Calculated properties

[r2SCAN+rVV10] L12 Pt3Co, Be dopant on a Co site (BeCo), 1 in 8 (remark: doubtful): net spin moment of the cell = 19.78 μB
[r²SCAN] (10-10) Al3In2RhY3 surface [P-62m], 12.3 Å film: work function = 3.5 eV
[GGA-PBEsol] Ca3Al2Si2 [Immm], (010) surface, 4.5 Å film: density of states within about 0.2 eV of the Fermi level = 0.982 states/eV per atom
[r²SCAN] (001) NiRu4 surface [Immm], 6.5 Å film: density of states within about 0.2 eV of the Fermi level = 1.086 states/eV per atom
[HSE12] (100) strontium peroxide surface [Cmcm], 10.3 Å film: electron affinity = 1.0 eV
[ωB97X] KH2N [P21212]: computed widest gap near the Fermi level = 8.489 eV, computed gap between filled and empty levels = 8.489 eV
[optB88-vdW] Co3V, (0001) film, about 14 Å thick, with Ni for the outermost Co: density of states within about 0.2 eV of the Fermi level = 0.917 states/eV per atom
[vdW-DF] Sr6Si2SO [C2/m]: computed band gap = 0.7 eV
[r²SCAN] Pb2HgSr4 [R-3m], Sc dopant on a Sr site (ScSr) (7-fold site), 1 in 16: substitution energy = 1.4 eV
[r²SCAN] In3Cs [F222], Ga dopant on an In site (GaIn) (6-fold site), 1 in 18: lattice constant a = 10.01 Å, lattice constant b = 10.03 Å, lattice constant c = 16.89 Å, mean distance from the doped site to its 6 nearest neighbours = 2.963 Å, change in volume per atom = -1.332 %
[HSE] SnSc6GeS4 [C2/m] (remark: doubtful: it includes the strain energy of another functional's geometry): energy of formation = -1.6 eV/atom
[HSE] Sn2Cu2Pd3Ni [Pmmm]: volume = 15 Å³/atom